carbon dioxide (CO₂) [Pa3̄, #205] (under uniaxial strain of -1.5% in the [110] direction) was studied in HSE06+D3 (remark: doubtful), where its orientationally averaged effective hole mass (harmonic average) equals 4.951 m0. Within HSE06 hybrid DFT, HfO2 [P42/nmc] (-1.6% uniaxial strain along [110]) (remark: doubtful) is found to have an orientationally averaged effective hole mass (harmonic average) of 1.118 m0. MnZn₃Te₂Se₂ [Cmm2, #35] was studied in DFT (PBEsol) (remark: not the ground state), where its orientationally averaged effective hole mass (harmonic average) equals 0.279 m0, its G_H equals 20.63 GPa, its aggregate Young's modulus Y (VRH) equals 50.79 GPa, its maximum site-projected spin moment equals 4.036 Bohr magnetons, its Voigt-Reuss-Hill Poisson ratio ν_VRH equals 0.231 and its polycrystalline longitudinal sound velocity equals 3.256 km s⁻¹. Zn₄S₂SeTe [P3m1, #156] was studied in GLLB-SC, where its orientationally averaged effective hole mass (harmonic average) equals 0.320 m0. Within r2SCAN meta-GGA, InGa4Al2P7 [R3m] is found to have an orientationally averaged effective hole mass (harmonic average) of 0.370 m0. W3MoS8 [Imm2] (-3% biaxial strain in the (010) plane) was studied in rev-vdW-DF2, where its orientationally averaged effective hole mass (harmonic average) equals 0.889 m0, its strain-induced change in total energy equals 31.50 meV atom⁻¹ and its direction-averaged in-plane stress σ_ip (positive for tension) equals -9.667 GPa. ZnCdSe4 [P21/c] (+4.5% shear strain between [001] and [010]) was studied in r2SCAN meta-GGA, where its orientationally averaged effective hole mass (harmonic average) equals 0.420 m0, its strain-induced change in total energy equals 4.503 meV atom⁻¹ and its shearing stress (τ) equals 1.422 GPa. Ta₂NbSbO₁₀ [Pm, #6] was studied in DFT (PBEsol) (remark: doubtful), where its orientationally averaged effective hole mass (harmonic average) equals 4.389 m0. SrHgS₂O₈ [R3̄, #148] was studied in DFT (PBEsol) (remark: doubtful), where its orientationally averaged effective hole mass (harmonic average) equals 2.403 m0. Tl2CdTiS4 [I-42m] was studied in WC, where its orientationally averaged effective hole mass (harmonic average) equals 0.755 m0. Within TASK, MgCu₂SiTe₃S [Pc, #7] (remark: doubtful) is found to have an orientationally averaged effective hole mass (harmonic average) of 0.618 m0. Ba₃ZrTi₂O₉ [Amm2, #38] (pressure: 6 GPa) was studied in r2SCAN-L (remark: doubtful), where its orientationally averaged effective hole mass (harmonic average) equals 1.452 m0.